Calculated properties

At the r2SCAN on r2SCAN+rVV10 geometries level, a freestanding rutile-type TiO2 (P42/mnm) nanosheet with (110) faces and a thickness of 6 cation layers (2×1 in-plane supercell, bare slab, 2 N replacing O plus 1 O vacancy in a 38 Å² cell, dopants one cation layer below the surface) (remark: not checked against measurements) shows a nitrogen doping energy ΔE for film + NH3 → doped film + H2O of 2.893 eV per N and a vacuum-level step change ΔΔE_vac (doped minus undoped, dopant side minus opposite side) of -1.01 eV.